Relaxed structures from a DFT study of interstitial Cu at the Al core of the 30° Shockley partial in AlSb (F-43m)

They can include metastable forms and reference structures, such as a clean host or a free molecule. Learned potentials proposed many of the starting structures, and made any amorphous part.

The defect in the perfect supercell (Al288CuSb288, net moment 1 μB), relaxed in r2SCAN:
577
Lattice="22.7057 -21.4071 0 22.7057 21.4071 0 0 0 17.4789" pbc="T T T"
Sb 22.699 -18.733 0
Al 25.222 -17.84 0
Sb 17.654 -15.161 0
Sb 25.221 -15.165 0
Al 20.177 -14.27 0
Al 27.744 -14.273 0
Sb 12.608 -11.595 0
Sb 20.177 -11.595 0
Sb 27.743 -11.598 0.001
Al 15.131 -10.703 0
Al 22.7 -10.704 0
Sb 15.131 -8.027 0
Sb 22.698 -8.028 0
Sb 30.26 -8.03 0.004
Al 10.086 -7.135 0
Al 17.654 -7.136 0
Al 25.222 -7.138 0
Sb 10.086 -4.459 0
Sb 17.654 -4.46 0
Sb 25.225 -4.462 -0.001
Sb 40.347 -4.466 -0.002
Al 5.041 -3.567 0
Al 12.609 -3.567 0
Al 20.178 -3.569 0
Al 35.316 -3.577 0.014
Sb 5.04 -0.892 0
Sb 12.608 -0.892 0
Sb 20.177 -0.893 0
Sb 27.747 -0.895 -0.001
Sb 42.88 -0.893 0.001
Al 7.564 0.001 0
Al 15.132 0 0
Al 22.701 -0.002 -0.001
Al 30.269 -0.003 -0.001
Al 37.829 0.011 0.008
Sb 7.563 2.676 0
Sb 15.131 2.676 0
Sb 22.701 2.674 0
Sb 30.269 2.674 0
Sb 37.835 2.684 0.003
Al 10.086 3.571 0
Al 17.655 3.565 0.001
Al 25.224 3.565 0
Al 32.791 3.567 -0.001
Al 40.359 3.571 0.001
Sb 10.086 6.246 -0.001
Sb 17.655 6.241 0.002
Sb 25.224 6.242 0
Sb 32.791 6.243 0
Al 12.608 7.145 -0.001
Al 20.177 7.132 0
Al 27.746 7.134 0
Al 35.313 7.137 0
Sb 20.179 9.809 0.002
Sb 27.747 9.81 0
Al 22.702 10.7 0
Al 30.269 10.703 0
Sb 22.698 13.377 -0.001
Sb 30.269 13.379 0
Al 25.223 14.271 -0.002
Sb 25.223 16.946 0.001
Al 22.7 21.406 0.001
Al 17.646 14.232 0.06
Al 21.439 -17.838 2.185
Sb 21.438 -15.163 2.185
Sb 29.009 -15.162 2.184
Al 16.392 -14.27 2.185
Al 23.961 -14.271 2.185
Sb 16.392 -11.594 2.185
Sb 23.96 -11.596 2.185
Sb 31.534 -11.592 2.181
Al 18.915 -10.703 2.185
Al 26.483 -10.705 2.185
Al 34.059 -10.699 2.179
Sb 11.347 -8.027 2.184
Sb 18.915 -8.027 2.185
Sb 26.48 -8.029 2.187
Sb 34.05 -8.023 2.171
Al 13.87 -7.135 2.184
Al 21.438 -7.136 2.185
Al 29.003 -7.139 2.184
Al 36.569 -7.122 2.185
Sb 6.302 -4.46 2.185
Sb 13.87 -4.459 2.185
Sb 21.439 -4.461 2.184
Sb 29.009 -4.463 2.184
Sb 36.576 -4.453 2.196
Al 8.825 -3.567 2.185
Al 16.393 -3.568 2.184
Al 23.963 -3.57 2.184
Al 31.534 -3.573 2.177
Al 39.093 -3.563 2.195
Sb 1.256 -0.891 2.185
Sb 8.825 -0.891 2.185
Sb 16.393 -0.892 2.184
Sb 23.962 -0.894 2.184
Sb 31.53 -0.896 2.184
Sb 39.099 -0.888 2.185
Al 3.78 0.001 2.185
Al 11.348 0.001 2.185
Al 18.916 -0.002 2.185
Al 26.485 -0.003 2.184
Al 34.051 -0.002 2.183
Al 41.621 0.002 2.187
Sb 3.78 2.677 2.185
Sb 11.347 2.676 2.184
Sb 18.916 2.674 2.185
Sb 26.485 2.674 2.184
Sb 34.052 2.675 2.184
Sb 41.621 2.677 2.185
Al 6.303 3.57 2.184
Al 13.87 3.57 2.184
Al 21.439 3.565 2.184
Al 29.007 3.566 2.184
Al 36.572 3.573 2.188
Sb 13.869 6.245 2.183
Sb 21.439 6.241 2.184
Sb 29.008 6.242 2.184
Sb 36.574 6.247 2.186
Al 8.826 7.14 2.183
Al 16.391 7.137 2.185
Al 23.962 7.133 2.185
Al 31.53 7.135 2.184
Sb 16.39 9.814 2.182
Sb 23.963 9.81 2.185
Sb 31.53 9.811 2.184
Al 18.917 10.689 2.191
Al 26.486 10.702 2.185
Al 34.053 10.704 2.184
Sb 18.945 13.364 2.222
Sb 26.484 13.379 2.184
Al 21.457 14.271 2.193
Al 29.008 14.271 2.184
Sb 21.436 16.946 2.185
Al 23.961 17.84 2.184
Al 22.701 -21.406 4.37
Sb 22.701 -18.731 4.37
Al 25.224 -17.838 4.37
Sb 17.654 -15.163 4.37
Sb 25.224 -15.163 4.369
Al 20.177 -14.271 4.37
Al 27.747 -14.27 4.369
Sb 12.608 -11.594 4.37
Sb 20.176 -11.595 4.37
Sb 27.747 -11.595 4.369
Al 15.131 -10.703 4.37
Al 22.7 -10.704 4.37
Al 30.272 -10.703 4.367
Sb 15.13 -8.027 4.369
Sb 22.698 -8.028 4.37
Sb 30.27 -8.028 4.368
Al 10.086 -7.135 4.369
Al 17.653 -7.135 4.369
Al 25.221 -7.137 4.371
Al 32.796 -7.14 4.363
Sb 10.086 -4.459 4.37
Sb 17.654 -4.46 4.369
Sb 25.224 -4.461 4.369
Sb 32.788 -4.463 4.369
Sb 40.362 -4.461 4.372
Al 5.04 -3.567 4.369
Al 12.609 -3.567 4.37
Al 20.178 -3.569 4.369
Al 27.748 -3.57 4.368
Al 35.307 -3.565 4.377
Sb 5.041 -0.891 4.37
Sb 12.609 -0.891 4.369
Sb 20.178 -0.893 4.37
Sb 27.746 -0.894 4.369
Sb 35.312 -0.89 4.37
Sb 42.883 -0.891 4.37
Al 7.564 0.001 4.37
Al 15.132 0 4.369
Al 22.701 -0.003 4.369
Al 30.269 -0.003 4.369
Al 37.834 0.001 4.371
Sb 7.563 2.677 4.369
Sb 15.131 2.676 4.369
Sb 22.701 2.673 4.369
Sb 30.268 2.674 4.369
Sb 37.836 2.677 4.37
Al 10.086 3.57 4.369
Al 17.654 3.567 4.37
Al 25.224 3.565 4.369
Al 32.79 3.567 4.369
Al 40.359 3.569 4.37
Sb 10.086 6.245 4.369
Sb 17.654 6.243 4.369
Sb 25.224 6.241 4.369
Sb 32.791 6.243 4.369
Al 12.609 7.137 4.369
Al 20.179 7.128 4.372
Al 27.746 7.134 4.369
Al 35.313 7.138 4.37
Sb 12.607 9.812 4.368
Sb 20.181 9.804 4.374
Sb 27.747 9.81 4.369
Al 15.129 10.703 4.369
Al 22.703 10.7 4.371
Al 30.269 10.703 4.369
Sb 15.129 13.379 4.365
Sb 22.711 13.377 4.376
Sb 30.27 13.379 4.368
Al 17.65 14.269 4.379
Al 25.231 14.271 4.372
Sb 25.223 16.947 4.369
Al 20.178 17.841 4.372
Al 21.439 -17.838 6.554
Sb 21.439 -15.163 6.554
Sb 29.008 -15.163 6.554
Al 16.392 -14.271 6.554
Al 23.962 -14.271 6.554
Sb 16.392 -11.595 6.554
Sb 23.962 -11.595 6.554
Sb 31.53 -11.595 6.554
Al 18.915 -10.704 6.554
Al 26.487 -10.704 6.554
Al 34.053 -10.704 6.554
Sb 11.346 -8.026 6.554
Sb 18.914 -8.028 6.554
Sb 26.486 -8.028 6.554
Sb 34.051 -8.028 6.554
Al 13.869 -7.135 6.554
Al 21.436 -7.136 6.554
Al 29.011 -7.138 6.554
Al 36.574 -7.139 6.554
Sb 6.301 -4.459 6.555
Sb 13.87 -4.459 6.554
Sb 21.439 -4.461 6.554
Sb 29.006 -4.462 6.554
Sb 36.575 -4.462 6.555
Al 8.824 -3.567 6.554
Al 16.393 -3.568 6.554
Al 23.963 -3.57 6.554
Al 31.529 -3.571 6.554
Al 39.095 -3.567 6.555
Sb 1.257 -0.891 6.555
Sb 8.825 -0.891 6.554
Sb 16.393 -0.892 6.554
Sb 23.962 -0.894 6.554
Sb 31.529 -0.894 6.554
Sb 39.098 -0.891 6.555
Al 3.78 0.001 6.554
Al 11.348 0.001 6.554
Al 18.916 -0.001 6.554
Al 26.485 -0.002 6.554
Al 34.05 0.002 6.555
Al 41.621 0.001 6.555
Sb 3.779 2.677 6.554
Sb 11.347 2.677 6.554
Sb 18.916 2.675 6.554
Sb 26.485 2.674 6.554
Sb 34.051 2.677 6.554
Sb 41.621 2.677 6.554
Al 6.303 3.569 6.554
Al 13.87 3.568 6.554
Al 21.44 3.562 6.554
Al 29.007 3.566 6.554
Al 36.574 3.568 6.555
Sb 13.87 6.244 6.554
Sb 21.442 6.237 6.554
Sb 29.007 6.242 6.554
Sb 36.575 6.244 6.554
Al 8.826 7.137 6.554
Al 16.392 7.135 6.554
Al 23.963 7.132 6.554
Al 31.529 7.135 6.554
Sb 16.392 9.812 6.554
Sb 23.965 9.808 6.555
Sb 31.53 9.811 6.554
Al 18.915 10.699 6.555
Al 26.487 10.702 6.554
Al 34.052 10.705 6.554
Sb 18.919 13.376 6.554
Sb 26.493 13.378 6.555
Al 21.441 14.271 6.555
Al 29.013 14.272 6.554
Sb 21.441 16.947 6.555
Al 23.963 17.84 6.555
Al 22.701 -21.406 8.739
Sb 22.701 -18.731 8.739
Al 25.224 -17.838 8.739
Sb 17.654 -15.163 8.739
Sb 25.224 -15.163 8.739
Al 20.177 -14.271 8.739
Al 27.747 -14.27 8.74
Sb 12.608 -11.594 8.739
Sb 20.176 -11.596 8.739
Sb 27.747 -11.595 8.74
Al 15.131 -10.703 8.739
Al 22.7 -10.704 8.738
Al 30.272 -10.704 8.742
Sb 15.13 -8.027 8.739
Sb 22.698 -8.028 8.738
Sb 30.27 -8.028 8.741
Al 10.086 -7.135 8.74
Al 17.653 -7.135 8.739
Al 25.221 -7.137 8.738
Al 32.796 -7.14 8.746
Sb 10.085 -4.459 8.739
Sb 17.654 -4.46 8.739
Sb 25.224 -4.461 8.739
Sb 32.788 -4.463 8.74
Sb 40.362 -4.461 8.738
Al 5.04 -3.567 8.74
Al 12.609 -3.567 8.739
Al 20.178 -3.569 8.739
Al 27.748 -3.57 8.741
Al 35.307 -3.565 8.732
Sb 5.041 -0.891 8.739
Sb 12.609 -0.891 8.739
Sb 20.178 -0.893 8.739
Sb 27.746 -0.894 8.739
Sb 35.312 -0.89 8.739
Sb 42.883 -0.891 8.739
Al 7.564 0.001 8.739
Al 15.132 0 8.739
Al 22.701 -0.003 8.74
Al 30.269 -0.003 8.74
Al 37.834 0.001 8.739
Sb 7.563 2.677 8.739
Sb 15.131 2.676 8.74
Sb 22.701 2.673 8.74
Sb 30.268 2.674 8.74
Sb 37.836 2.677 8.739
Al 10.086 3.57 8.74
Al 17.654 3.567 8.739
Al 25.224 3.565 8.74
Al 32.79 3.567 8.74
Al 40.359 3.569 8.739
Sb 10.086 6.245 8.74
Sb 17.654 6.243 8.739
Sb 25.224 6.241 8.74
Sb 32.791 6.243 8.74
Al 12.609 7.137 8.74
Al 20.179 7.128 8.737
Al 27.746 7.134 8.74
Al 35.312 7.138 8.738
Sb 12.607 9.812 8.741
Sb 20.181 9.803 8.735
Sb 27.747 9.81 8.74
Al 15.129 10.702 8.74
Al 22.703 10.7 8.739
Al 30.269 10.703 8.74
Sb 15.129 13.379 8.744
Sb 22.711 13.377 8.733
Sb 30.27 13.379 8.741
Al 17.65 14.27 8.73
Al 25.231 14.271 8.737
Sb 25.223 16.947 8.74
Al 20.177 17.841 8.738
Al 21.439 -17.838 10.924
Sb 21.438 -15.163 10.924
Sb 29.008 -15.162 10.925
Al 16.392 -14.27 10.923
Al 23.961 -14.271 10.924
Sb 16.392 -11.594 10.924
Sb 23.96 -11.596 10.923
Sb 31.534 -11.592 10.928
Al 18.915 -10.703 10.924
Al 26.483 -10.704 10.924
Al 34.059 -10.699 10.929
Sb 11.347 -8.027 10.925
Sb 18.915 -8.027 10.924
Sb 26.48 -8.029 10.922
Sb 34.049 -8.023 10.938
Al 13.87 -7.135 10.924
Al 21.438 -7.136 10.923
Al 29.003 -7.14 10.925
Al 36.569 -7.122 10.924
Sb 6.302 -4.46 10.924
Sb 13.87 -4.459 10.924
Sb 21.439 -4.461 10.924
Sb 29.009 -4.463 10.925
Sb 36.576 -4.453 10.913
Al 8.825 -3.567 10.924
Al 16.393 -3.568 10.924
Al 23.963 -3.57 10.925
Al 31.534 -3.573 10.932
Al 39.093 -3.563 10.915
Sb 1.256 -0.892 10.924
Sb 8.824 -0.891 10.924
Sb 16.393 -0.892 10.924
Sb 23.962 -0.894 10.924
Sb 31.53 -0.896 10.925
Sb 39.099 -0.889 10.925
Al 3.78 0.001 10.924
Al 11.348 0.001 10.924
Al 18.916 -0.002 10.924
Al 26.485 -0.003 10.925
Al 34.051 -0.002 10.926
Al 41.621 0.002 10.922
Sb 3.779 2.676 10.924
Sb 11.347 2.676 10.924
Sb 18.916 2.674 10.923
Sb 26.485 2.674 10.925
Sb 34.052 2.675 10.925
Sb 41.621 2.677 10.924
Al 6.303 3.57 10.924
Al 13.87 3.569 10.925
Al 21.439 3.565 10.924
Al 29.007 3.566 10.925
Al 36.572 3.572 10.921
Sb 13.869 6.245 10.926
Sb 21.439 6.241 10.924
Sb 29.008 6.242 10.924
Sb 36.574 6.247 10.923
Al 8.826 7.14 10.926
Al 16.391 7.136 10.924
Al 23.962 7.133 10.924
Al 31.53 7.135 10.925
Sb 16.39 9.814 10.927
Sb 23.963 9.81 10.924
Sb 31.53 9.811 10.925
Al 18.917 10.688 10.918
Al 26.486 10.702 10.924
Al 34.053 10.704 10.924
Sb 18.945 13.363 10.886
Sb 26.484 13.379 10.926
Al 21.457 14.271 10.916
Al 29.008 14.271 10.925
Sb 21.436 16.946 10.925
Al 23.961 17.84 10.925
Al 17.646 14.23 13.048
Sb 22.699 -18.733 13.109
Al 25.222 -17.84 13.109
Sb 17.654 -15.161 13.108
Sb 25.221 -15.165 13.108
Al 20.177 -14.27 13.108
Al 27.744 -14.273 13.109
Sb 12.608 -11.595 13.109
Sb 20.176 -11.595 13.108
Sb 27.743 -11.598 13.108
Al 15.131 -10.703 13.109
Al 22.7 -10.704 13.109
Al 30.265 -10.704 13.112
Sb 15.131 -8.027 13.109
Sb 22.698 -8.028 13.108
Sb 30.26 -8.03 13.105
Al 32.791 -7.16 13.147
Al 10.086 -7.135 13.109
Al 17.654 -7.136 13.109
Al 25.222 -7.138 13.108
Sb 10.086 -4.459 13.109
Sb 17.654 -4.46 13.109
Sb 25.225 -4.462 13.109
Sb 32.795 -4.476 13.111
Sb 40.346 -4.467 13.113
Al 5.041 -3.567 13.109
Al 12.609 -3.567 13.109
Al 20.178 -3.569 13.109
Al 27.75 -3.572 13.111
Al 35.316 -3.577 13.096
Sb 5.04 -0.892 13.109
Sb 12.608 -0.892 13.109
Sb 20.177 -0.893 13.109
Sb 27.747 -0.895 13.109
Sb 35.314 -0.898 13.111
Sb 42.88 -0.893 13.109
Al 7.564 0.001 13.109
Al 15.132 0 13.109
Al 22.701 -0.003 13.109
Al 30.269 -0.003 13.11
Al 37.828 0.011 13.102
Sb 7.563 2.676 13.109
Sb 15.131 2.676 13.109
Sb 22.701 2.674 13.109
Sb 30.269 2.674 13.109
Sb 37.835 2.684 13.106
Al 10.086 3.571 13.109
Al 17.655 3.565 13.108
Al 25.223 3.565 13.109
Al 32.791 3.567 13.109
Al 40.359 3.571 13.108
Sb 10.086 6.246 13.11
Sb 17.655 6.241 13.107
Sb 25.224 6.242 13.109
Sb 32.791 6.243 13.109
Al 12.608 7.145 13.11
Al 20.177 7.132 13.109
Al 27.746 7.134 13.109
Al 35.313 7.137 13.109
Sb 12.604 9.82 13.121
Sb 20.179 9.809 13.107
Sb 27.746 9.81 13.109
Al 15.133 10.695 13.123
Al 22.702 10.7 13.109
Al 30.269 10.703 13.109
Sb 15.079 13.374 13.132
Sb 22.698 13.377 13.11
Sb 30.269 13.379 13.109
Al 25.223 14.271 13.111
Sb 25.223 16.946 13.109
Al 20.179 17.838 13.113
Al 22.7 21.406 13.108
Al 21.443 -17.833 15.294
Sb 21.44 -15.159 15.294
Sb 29.003 -15.168 15.294
Al 16.392 -14.27 15.294
Al 23.963 -14.269 15.294
Sb 16.392 -11.595 15.294
Sb 23.961 -11.595 15.294
Sb 31.524 -11.603 15.294
Al 18.915 -10.703 15.294
Al 26.484 -10.704 15.294
Al 34.031 -10.666 15.294
Sb 11.347 -8.027 15.294
Sb 18.915 -8.027 15.294
Sb 26.481 -8.028 15.294
Sb 34.083 -8.018 15.294
Cu 36.448 -7.18 15.295
Al 13.87 -7.135 15.294
Al 21.438 -7.137 15.294
Al 29.006 -7.142 15.294
Sb 6.301 -4.46 15.294
Sb 13.87 -4.459 15.294
Sb 21.439 -4.461 15.294
Sb 29.014 -4.464 15.294
Sb 36.537 -4.502 15.294
Al 8.825 -3.567 15.294
Al 16.393 -3.568 15.294
Al 23.963 -3.57 15.294
Al 31.54 -3.573 15.294
Al 39.055 -3.508 15.295
Sb 1.255 -0.893 15.294
Sb 8.824 -0.892 15.294
Sb 16.393 -0.892 15.294
Sb 23.962 -0.894 15.294
Sb 31.53 -0.896 15.294
Sb 39.104 -0.841 15.294
Al 3.779 -0.001 15.294
Al 11.347 0.001 15.294
Al 18.916 -0.001 15.294
Al 26.485 -0.003 15.294
Al 34.051 -0.003 15.294
Al 41.634 0.016 15.294
Sb 3.777 2.674 15.294
Sb 11.347 2.676 15.294
Sb 18.916 2.675 15.294
Sb 26.485 2.674 15.294
Sb 34.053 2.674 15.294
Sb 41.626 2.688 15.294
Al 6.3 3.566 15.294
Al 13.869 3.569 15.294
Al 21.439 3.565 15.294
Al 29.007 3.566 15.294
Al 36.573 3.57 15.294
Sb 13.867 6.244 15.294
Sb 21.439 6.241 15.294
Sb 29.008 6.242 15.294
Sb 36.575 6.246 15.294
Al 8.819 7.135 15.294
Al 16.392 7.123 15.294
Al 23.962 7.133 15.294
Al 31.53 7.135 15.294
Sb 16.4 9.799 15.294
Sb 23.962 9.81 15.294
Sb 31.53 9.811 15.294
Al 18.917 10.691 15.294
Al 26.485 10.702 15.294
Al 34.053 10.704 15.294
Sb 18.901 13.377 15.294
Sb 26.485 13.378 15.294
Al 21.438 14.274 15.294
Al 29.008 14.271 15.294
Al 15.943 15.003 15.293
Sb 21.44 16.947 15.294
Al 23.965 17.84 15.294
Al 32.791 -7.16 17.441
Al 30.265 -10.704 17.475
Sb 32.796 -4.476 17.477
Al 27.75 -3.572 17.477
Sb 35.314 -0.898 17.477
Sb 12.604 9.82 17.466
Al 15.133 10.696 17.465
Sb 15.079 13.375 17.456
Al 20.179 17.838 17.476
